Computed values

According to r2SCAN+rVV10, a surface Hf atom (bonded to 6 O, and to Cl of the adsorbate; 1.8 Å below the adsorbate-free surface's top heavy atom) beside intact adsorbed SiMe2Cl2 on hydroxylated (1̄11) face of monoclinic-phase HfO₂ bearing 2.3 terminal and 2.3 bridging OH groups per square nanometer (adsorbed at an areal density of 0.76/nm²) (remark: partly dissociated, with a bond stretched by over 18%; at best metastable, as a reacted form is lower) has a shortest bond length Hf-O of 2.08 Å, a longest bond length Hf-O of 2.26 Å and a bond length Hf-Cl (to the adsorbate) of 2.61 Å.